Calculated properties

optB88-vdW//rev-vdW-DF2 predicts that MoO2(acac)2 adsorbed on Mo(110) precovered with 3.4 C2H5 per nm² (1.75 nm² cell, acac: acetylacetonate) (remark: the same calculation in rev-vdW-DF2 missed its lab check on clean surfaces; an adsorbed state may be short-lived) has a change in adsorption energy relative to the clean surface (positive = weaker binding) of 0.77 eV.
HSE06-D3//r2SCAN+rVV10 gives SiCl4 adsorbed on bare NiO(100) (coverage 0.73 per nm², intact) (remark: not checked against measurements; no Hubbard U) an Ead (negative values indicate attraction to the surface) of -1.96 eV.
r2SCAN meta-GGA gives an O atom (bonded to 3 In; 3.22 Å from the defect) at an O vacancy (charge +2; the missing O was bonded to 3 In; nearest metals In at 2.2 Å, In at 2.6 Å, In at 2.7 Å, In at 3.4 Å and In at 3.7 Å) in amorphous-phase In2O3 (remark: such values missed their lab check; a learned potential made the glass; includes a lasting rearrangement of the glass) a ¹⁷O quadrupolar coupling constant C_Q of 5.28 MHz and a quadrupole asymmetry parameter η of 0.24.
r2SCAN+rVV10 gives wurtzite Al0.75Sc0.25N with Y on 16.7% of the cation sites ((0001) film at +2% biaxial strain, one quasi-random Al28Sc12Y8N48 cell) (remark: not checked against measurements) an ε⊥^S (static, E ⊥ c) of 10.67 and a low-frequency dielectric constant for E ∥ c, clamped cell of 16.03.
vdW-DF2 predicts that CF3COOH adsorbed on Co(0001) bearing a monolayer H overlayer in fcc hollows (coverage 1.19 per nm², reacted: C2H2O2F3 (with H from the surface, on Co)) (remark: not checked against measurements; other products may be lower) has a reactive adsorption energy from the gas (negative if exothermic) of -0.33 eV.
r2SCAN on HSE06 geometries gives manganese at the gallium position in gallium(III) nitride (GaN) (charge 0, spin 2, about C3v symmetry, nucleus: Ga with 4 N at 1.95 to 1.96 Å, 3.17 Å from the atom with the most spin, mean of 3 alike) (remark: the isotropic part lacks core polarization; in a test radical the isotropic part was over 25% off the all-electron value) a ⁶⁹Ga isotropic hyperfine coupling of 8.12 MHz and an axial hyperfine coupling constant b of ⁶⁹Ga (with A∥ = a + 2b) of 0.53 MHz.
r2SCAN meta-GGA gives a Ga atom (with a share of the trapped electrons; neighbours O at 1.92, 1.99, 2.06 and 2.16 Å; nearest metal Ga at 2.56 Å; 1.7 Å from the defect) at an O vacancy (charge 0; the missing O was bonded to 1 In and 2 Ga; nearest metals Ga at 1.7 Å, Ga at 1.7 Å, In at 2.5 Å, In at 2.9 Å and Ga at 3.2 Å) in amorphous ternary oxide containing indium and gallium in a mole ratio of 1 to 1 (remark: not checked against measurements; a learned potential made the glass; with the core hole its sign may differ) an initial-state Ga 1s core-level binding energy shift relative to the Ga average in the defect-free film of 0.13 eV and an initial-state Ga 1s core-level binding energy shift relative to the same atom in the defect-free structure of 0.10 eV.
r2SCAN + T-matrix and Boltzmann transport predicts that zirconium at the carbon position in β-silicon carbide (zero net charge, vacancy-interstitial-type complex with zirconium off-center, concentration 1x10^20 cm^-3) (remark: this method missed its lab check) has a mean phonon relaxation rate due to defect scattering at 2 THz of 4.3 ns⁻¹, a mean phonon relaxation rate due to defect scattering at 3 THz of 700 ns⁻¹, a mean phonon relaxation rate due to defect scattering at 4 THz of 75 ns⁻¹, a mean phonon relaxation rate due to defect scattering at 6 THz of 110 ns⁻¹, a mean phonon relaxation rate due to defect scattering at 8 THz of 240 ns⁻¹ and a mean phonon relaxation rate due to defect scattering at 12 THz of 190 ns⁻¹.